DFT results

Compound & Symmetry & Functional & Result \\
\hline
Ir$_3$Co$_4$ & Immm & r2SCAN meta-GGA & theoretical electronic band gap 0.00 eV \\
calcite-type InBO3 & R-3c & r²SCAN+rVV10 & calculated density 5.54 g cm⁻³; E$_{hull}$ (compound itself excluded from the hull) -95 meV per atom; atomisation energy per atom 5.81 eV atom⁻¹ \\
GaInZnO$_4$(010) slab & P2$_1$/m & HSE06, as a correction to r²SCAN+rVV10 & ionization energy I from DFT-HSE06 6.55 eV; electron affinity (EA) from the HSE06 hybrid functional 3.63 eV \\
spinel CdY$_2$Se$_4$ & - & r²SCAN+rVV10 & bulk modulus K 60 GPa \\